SrCoP (P4/nmm, No. 129) was studied in r2SCAN+rVV10, where its bulk modulus equals 43 GPa.
Within r2SCAN+U, BaCr2Nb2O11 (C2, No. 5) is found to have a bulk modulus of 43 GPa.
LaCrSeO6 (P-31c, No. 163) was studied in r2SCAN+U, where its bulk modulus equals 156 GPa.
Ca3NiAl3Ge2 (P-62m) was studied in r2SCAN meta-GGA, where its bulk modulus equals 70 GPa.
Y6Bi2SbSe3 (C2/m, No. 12) was studied in r2SCAN+rVV10, where its bulk modulus equals 72 GPa.
CuAu7 (Fm-3m) was studied in r2SCAN meta-GGA, where its bulk modulus equals 155 GPa.
Within r2SCAN meta-GGA, ZrNbAu (P4/nmm, No. 129) is found to have a bulk modulus of 149 GPa.
CaPt2Au4 (I4/mmm, No. 139) was studied in r2SCAN meta-GGA, where its bulk modulus equals 145 GPa.
Pt2AlCrO8 (Immm, No. 71) was studied in r2SCAN meta-GGA, where its bulk modulus equals 251 GPa.
VRh4Zn2Sn (P4/mmm, No. 123) was studied in r2SCAN meta-GGA, where its bulk modulus equals 200 GPa.
Within r2SCAN meta-GGA, Ti5MnRu6 (Immm) is found to have a bulk modulus of 223 GPa.
Within r2SCAN+rVV10, C12H18BBrN3P (P-1, No. 2) is found to have a bulk modulus of 9 GPa.
Zr5Ru4Zn (P4/mmm, No. 123) was studied in r2SCAN meta-GGA, where its bulk modulus equals 171 GPa.
Ba2Zn3InGe4 (P-4m2, No. 115) was studied in r2SCAN meta-GGA, where its bulk modulus equals 58 GPa.
Within r2SCAN+rVV10, CsKTe5 (Cm, No. 8) is found to have a bulk modulus of 18 GPa.
V3PtC (Pm-3m, No. 221) was studied in r2SCAN meta-GGA, where its bulk modulus equals 225 GPa.
Ba2CoO4 (P21/c, No. 14) was studied in r2SCAN+U, where its bulk modulus equals 65 GPa.
Within r2SCAN meta-GGA, La6AgIn2 (P-62m, No. 189) is found to have a bulk modulus of 36 GPa.
half-Heusler MnPdSb was studied in r2SCAN meta-GGA, where its bulk modulus equals 103 GPa.
Within r2SCAN meta-GGA, Ti2Zn2C (R-3m, No. 166) is found to have a bulk modulus of 114 GPa.
Within r2SCAN meta-GGA, Cr6GaSi (Pm-3, No. 200) is found to have a bulk modulus of 94 GPa.
Within r2SCAN+rVV10, InSiSe (R-3m, No. 166) is found to have a bulk modulus of 37 GPa.
Ca6Mg5Al (Immm, No. 71) was studied in r2SCAN meta-GGA, where its bulk modulus equals 28 GPa.
Within r2SCAN meta-GGA, MnIr2Ga4 (R-3m, No. 166) is found to have a bulk modulus of 164 GPa.